Simulation summary

Ag7In3 in P3m1 (-2.25% biaxial strain in the (0001) plane, other dimensions held) was studied in LDA (VWN), where its DOS near E_F (about ±0.2 eV) equals 0.321 states/eV per atom.